{"formula": "Ti2Al2Hf2C5", "sg": "R-3m", "case": "neutral Ti vacancy, 33-atom cell", "xc": "HSE06", "density of states within about 0.4 eV of the Fermi energy [states/eV per atom]": 0.106}
{"formula": "Nb5GaSb2", "sg": "#15", "case": "neutral V_Sb center, 32 atoms per supercell", "xc": "r2SCAN", "density of states within about 0.4 eV of the Fermi energy [states/eV per atom]": 0.611}
{"formula": "PdCo3SiGe3", "sg": "#8", "case": "Pt_Pd center, 1/4 substitution", "xc": "TM", "density of states within about 0.4 eV of the Fermi energy [states/eV per atom]": 0.557}
{"formula": "τ-Co20Al3B6", "case": "Br_B center, 1/6 substitution", "xc": "r2SCAN", "density of states within about 0.4 eV of the Fermi energy [states/eV per atom]": 0.812, "spin polarization near the Fermi level [%]": -54.47, "largest single-site spin moment (m_max) [μ_B]": 1.630}
{"formula": "CaLa2Pt2", "sg": "#127", "case": "neutral V_La center, 30 atoms per supercell", "xc": "r2SCAN", "density of states within about 0.4 eV of the Fermi energy [states/eV per atom]": 0.705}
{"formula": "Sc5ZrRu6", "sg": "#12", "case": "Ta_Sc center (site 3 of 3), 1/10 substitution", "xc": "PBEsol", "density of states within about 0.4 eV of the Fermi energy [states/eV per atom]": 0.699}
{"formula": "Sr6RhPt", "sg": "#163", "case": "neutral Pt_i center, 32 atoms per supercell", "xc": "r2SCAN", "density of states within about 0.4 eV of the Fermi energy [states/eV per atom]": 0.561}
{"formula": "La5Ge2Sb", "sg": "#69", "case": "In_Ge center (site 2 of 2), 1/8 substitution", "xc": "r2SCAN", "density of states within about 0.4 eV of the Fermi energy [states/eV per atom]": 1.024}
{"formula": "Hf2S", "sg": "#194", "xc": "PBEsol", "density of states within about 0.4 eV of the Fermi energy [states/eV per atom]": 0.467}
{"formula": "Au3Ag12In", "sg": "P4/mmm", "xc": "r2SCAN+rVV10", "density of states within about 0.4 eV of the Fermi energy [states/eV per atom]": 0.266}
{"formula": "Mn8Al7As", "sg": "#65", "case": "middle impurity pair", "xc": "r2SCAN", "density of states within about 0.4 eV of the Fermi energy [states/eV per atom]": 0.578, "spin polarization near the Fermi level [%]": -44.30, "net spin magnetisation per cell [μ_B]": 51.27, "largest single-site spin moment (m_max) [μ_B]": 3.349}
{"formula": "YGa2Sb", "sg": "#123", "case": "As_Sb center, 1/8 substitution", "xc": "r2SCAN+SOC", "density of states within about 0.4 eV of the Fermi energy [states/eV per atom]": 0.345}
{"formula": "Ca2IrSi", "sg": "R3m", "xc": "BEEF-vdW", "density of states within about 0.4 eV of the Fermi energy [states/eV per atom]": 0.759}
{"formula": "Ti6Al2N", "sg": "#164", "case": "Ga_Al center, 1/6 substitution", "xc": "HSE06", "remark": "doubtful: the cells may differ in a second way, such as a distortion that only some of them made, so their differences needn't come from the stated change", "density of states within about 0.4 eV of the Fermi energy [states/eV per atom]": 0.584}
{"formula": "Pd4Ni2Ge2Si", "sg": "#38", "case": "neutral V_Si center, 36 atoms per supercell", "xc": "r2SCAN", "density of states within about 0.4 eV of the Fermi energy [states/eV per atom]": 0.390}
{"formula": "CaPt2ZnSi", "sg": "P4/nmm", "case": "neutral Zn vacancy, 30-atom cell", "xc": "HSE12s", "density of states within about 0.4 eV of the Fermi energy [states/eV per atom]": 0.376}